Simulation summary

With r2SCAN ΔSCF on r2SCAN+rVV10 geometries, we obtain for a surface N atom (bonded to 3 Ti, and to Al of the adsorbate; level with the adsorbate-free surface's top heavy atom) beside the adsorbed product of the step N-H* + AlCl3 → N-AlCl2* + HCl on (111) surface of TiN with a full NH overlayer where the next nitrogen layer would lie (coverage 1.08 per nm²) (remark: its lab check passed, but had no case like this; an idealized termination; the product may have lower forms) a core-level N 1s binding energy (from the Fermi level, calibrated to one measured line) of 395.98 eV, a core-level N 1s binding-energy shift (relative to the substrate's own line) of -1.24 eV, an initial-state part of the N 1s shift (relative to the substrate's own line) of -1.38 eV and a final-state (screening) part of the N 1s shift (relative to the substrate's own line) of 0.14 eV.
Calculations on Zn diffusion along the Σ5 (210)[001] symmetric tilt grain boundary in bcc Mo with DFT-r2SCAN (remark: this method missed its lab check) yield a migration barrier of the pair of substitutional Zn and a vacancy on Mo sites (along [001]) of 2.49 eV.
Calculations on nitrogen on the oxygen site near the Al2O3/Al0.25Ga0.75N(0001) interface (4.5 Å into the amorphous Al2O3 from interface 2, the N face, (000-1), of Al0.25Ga0.75N against Al2O3, at a site bonded to 3 Al, Fermi level at the VBM of Al0.25Ga0.75N, against N2 molecules and O2 molecules) with DFT-r2SCAN (remark: one site in one model; not checked against measurements) yield a formation energy (charge +1) of 4.48 eV, a formation energy (charge 0) of 5.05 eV and a formation energy (charge -1) of 6.41 eV.
With HSE06-D3(BJ)//r2SCAN+rVV10, we obtain for the etch step (*C)2(*CH)CH + HF(g) + HF(g) → (*C)2(*CH)CF + HF(g) + H2(g) (HF replacing H, with a second HF as the proton's relay) on diamond(100)-(2×1), with one H on each dimer atom (1.01 nm² cell) (remark: r2SCAN+rVV10 missed its lab check on barriers; the saddle may be that of another motion) an activation barrier (from the adsorbed state) of 3.48 eV, a transition-state energy (relative to the separated reactants) of 3.01 eV and a reverse barrier (from the adsorbed products) of 2.59 eV.
Calculations on the recoil ejection of F from the surface of initially bare monoclinic ZrO2(-111), then modified (O replaced by 2 F: 0.8 per nm²) (kick along the outward normal to the F atom, which has 2 F-Zr bonds to the surface and lies 0.18 Å below the highest atom, 1.33 nm² cell at 0 K, one trajectory after a recoil of 8.194 eV) with r2SCAN molecular dynamics (remark: the fragment may still share charge with the slab where its flight was stopped) yield a force pulling the F back (at 6.01 fs) of 2.67 eV/Å, a force pulling the F back (at 12.57 fs) of 2.72 eV/Å, a force pulling the F back (at 18.66 fs) of 2.30 eV/Å, a force pulling the F back (at 26.87 fs) of 1.69 eV/Å, a force pulling the F back (at 36.12 fs) of 1.22 eV/Å and a force pulling the F back (at 44.61 fs) of 0.92 eV/Å.
Calculations on MoCl4(a) + H(a) → MoCl3(a) + HCl(a) on Mo5Si3(110) (Si-terminated) with harmonic transition-state theory on r2SCAN+rVV10//rev-vdW-DF2 (remark: the same calculation in rev-vdW-DF2 missed its lab check on barriers; a bond is so stretched that an adsorbate may be little more than its pieces; the barrier may be far too high, as the path may not begin at the reactant's lowest pose; the path may not begin at the reactant's pose; only an estimate, as no saddle converged; further bonds break past the saddle) yield a log10 of the forward rate constant in s⁻¹ (200 °C, per site at unit coverages) of -10.4, a log10 of the forward rate constant in s⁻¹ (300 °C, per site at unit coverages) of -6.2 and a log10 of the forward rate constant in s⁻¹ (400 °C, per site at unit coverages) of -3.2.
Calculations on a bilayer of GaSe-type Ga2SSe (Se-Ga-Ga-S from the bottom) on PtSe2 sliding from AbC AccA to AbC BaaB stacking (sites lettered from the bottom, anions in capitals, strained to a common lattice) with HSE06-D3(BJ) on r2SCAN+rVV10 geometries (remark: not checked against measurements; rough at this method's coarser settings) yield a change in the electrostatic potential step (vacuum above minus below) of -90.5 mV and a switchable 2D polarization (half the magnitude of the change in the vertical dipole per area) of 0.401 pC/m.
Calculations on an O atom (neighbours Ga at 1.82 Å (which has 4 O), Ga at 1.89 Å (5 O), Zn at 2.01 Å (5 O)) in underdense amorphous InGaZnO4 of density 5.53 g/cm³ (defect-free, quenched sample 6, 1 eV broadening, energy scale calibrated to ZnO's measured peak) with r2SCAN with half a core hole (remark: such values missed their lab check; a learned potential made the glass) yield an onset of the O K-edge absorption (where the cross-section reaches 0.25 Mb) of 532.75 eV, a centroid of the O K-edge absorption (over 528 to 548 eV) of 539.14 eV, a peak energy of the O K-edge absorption (1st of 2 peaks) of 535.8 eV and a peak energy of the O K-edge absorption (2nd of 2 peaks) of 545.4 eV.
With RPBE//r2SCAN+rVV10, we obtain for the reaction N-H* + Sb(NMe2)3 → N-Sb(NMe2)2* + HNMe2 (first ligand exchange) on β-Si3N4(0001) terminated with 6.0 NH2 and 6.0 NH groups per nm² (1.50 nm² cell) (remark: r2SCAN+rVV10 missed its lab check on barriers; includes a rearrangement after desorption) an overall barrier (largest rise from any state to a later one, desorption included) of 1.58 eV.
Calculations on one F atom replacing one O atom in amorphous In-Ga oxide (In:Ga atomic ratio 3:1) (at an O site originally bonded to Ga at 1.82 Å, In at 2.23 Å, In at 2.24 Å, Fermi level at the conduction band minimum, against ½F2 and ½O2) with DFT-HSE06 (remark: a learned potential made the glass; not checked against measurements; one site in one model) yield a formation energy (charge +1) of -1.29 eV.
With ωB97M-V/SMD//B3LYP-D4, we obtain for rupture of the Si–O bond of Si(OSiH3)2F-OSiH3 (a molecular model of SiO2) by F⁻-assisted water attack in aqueous medium (3 further explicit waters, etchant at 1 mol/L, associative path) (remark: this method missed its lab check) an electronic energy of the third transition state relative to the separated reactants (2 H transfers) of -24.8 kJ/mol.
Calculations on the reaction GeH3* → GeH2* + H* (decomposition of an adsorbed fragment; the group's H moves to a surface Ge atom that is three or more bonds from its site, and its Ge atom bonds to a surface Ge atom that is two bonds from its site) at the two atoms of one dimer (Ge-GeH3 and Ge-H) on otherwise clean Si(001)-2×1, with its top layer of Ge (2.36 nm² cell) with rev-vdW-DF2//r2SCAN+rVV10 (remark: r2SCAN+rVV10 missed its lab check on barriers; a state with two lone dangling bonds may have a lower, spin-polarized form) yield an activation barrier of 0.86 eV and a reverse barrier of 0.58 eV.
With HSE06 on r2SCAN+rVV10 geometries, we obtain for a bilayer of GaSe-type GaInS2 (S-In-Ga-S from the bottom) on GaSe-type GaInS2 (S-Ga-In-S from the bottom) in AbbA CbbC stacking (sites lettered from the bottom, anions in capitals) (remark: not checked against measurements) a computed band gap of 2.48 eV.
With HISS, we obtain for an As-for-Si substitution complexed with an Al-for-Si substitution in alpha-quartz SiO2 (space group P3221) (net spin 1 μB at charge +1 and 0 μB at charge 0) (remark: this method missed its lab check) a transition level above valence band (+1/0) of 1.01 eV and a transition level below conduction band (+1/0) of 7.97 eV.
Calculations on the Au–vacancy pair in diamond cubic Si (in its lowest form at each charge) with DD-r2SCAN yield a relaxation volume (charge -1, Fermi level at the valence band top) of -32.1 Å³, a relaxation volume (charge -1, Fermi level at the conduction band bottom) of -29.4 Å³, a slope of the formation energy with tensile biaxial strain in the (001) plane (charge -1, Fermi level at the valence band top) of 251 meV/%, a slope of the formation energy with tensile strain under uniaxial stress along [110] (charge -1, Fermi level at the valence band top, minimum over orientations) of 53 meV/% and a slope of the formation energy with tensile strain under uniaxial stress along [110] (charge -1, Fermi level at the valence band top, maximum over orientations) of 182 meV/%.
Calculations on an O atom (bonded to 3 In and 1 Zn at 2.06 to 2.30 Å) in amorphous In-Zn-O with In:Zn = 1:1 (defect-free, quenched sample 6) with HSE06 on r2SCAN geometries (remark: such values missed their lab check; a learned potential made the glass) yield a quadrupole coupling C_Q of ¹⁷O of -1.97 MHz.